Computed values

When the reaction SiMe3(NMe2) → SiMe3* + NMe2* (opening one of the surface's Si-O bonds; SiMe3(NMe2) = (dimethylamino)trimethylsilane) on amorphous SiO₂ with 4.1 Si-CH₃ groups/nm² (in-plane cell area 1.45 nm²) is calculated with ωB97M-V//r2SCAN+rVV10 with a CCSD(T) cluster correction (remark: r2SCAN+rVV10 missed its lab check on barriers; a higher saddle may lie on the way; an unconfirmed saddle; may include the release of crowding strain; one patch of a glass that a learned potential made; the slab may have a lower form), the ETS − E(separated reactants) is 0.85 eV.